Simulation summary

compound	system	functional	remark	result
GaN(0001) with three OH and one H2O per four top-layer Ga atoms, one on each	etch step *Ga + *OH + HF(g) → *Ga-F + H2O(g) (HF turning OH into H2O), 1.05 nm² supercell	HSE06-D3(BJ)//r²SCAN+rVV10	not checked against measurements; a higher saddle may lie on the way; the polar slab has an unscreened field; the saddle covers only a later part of the step; the saddle covers only part of the step; the surface is metastable, as it has a lower form	reverse reaction barrier with the products still adsorbed 0.07 eV
amorphous SiO2 with 1.4 free OH per nm²	ligand transfer O* + SF4 → O-SF3* + F*, which hands F to a top Si atom (originally bonded to 4 O), 1.45 nm² cell	ωB97M-V//r²SCAN+rVV10	not checked against measurements; one patch of a glass that a learned potential made; other bonds change too; the site is in a strained three-membered ring; the surface is metastable, as it has a lower form	transition-state energy relative to the final state, ETS − EFS 1.75 eV